Cs₂Co₂O₅ (P321, trigonal) | r2SCAN+U | formation energy: -1.18 eV per atom
shandite-type Ni₃Tl₂S₂ | GGA-PBEsol | formation energy: -0.33 eV per atom